Calculated properties

Within HSE06 on r²SCAN geometries, an In atom (bonded to 6 O; 3.66 Å from the defect) at an O vacancy holding one H (charge -1; as H on metal; the missing O was bonded to 2 In, 1 Ga and 1 Zn; nearest metals In at 1.7 Å, Zn at 2.2 Å, Ga at 2.3 Å, In at 3.1 Å and Ga at 3.4 Å) in amorphous In-Ga-Zn-O (In:Ga:Zn = 2:3:1) (remark: such values missed their lab check, which had only other elements; a learned potential made the glass; it may ionize in a larger cell; metals trap two of the electrons, and in HSE06 such forms are almost never as stable as charge +1; the sign means little, as η is near 1) is found to have a ¹¹⁵In nuclear quadrupole coupling constant (C_Q) of -133 MHz.
Within HSE06, an O vacancy near the interface of monoclinic HfO2(001) on amorphous SiO2 (6.2 Å into the amorphous SiO2 from interface 1) (remark: one site in one model; shallow levels aren't counted; includes a wider rearrangement of the stack) is found to have a thermodynamically stable charge state at E_F = E_VBM of monoclinic HfO2 of 2 e.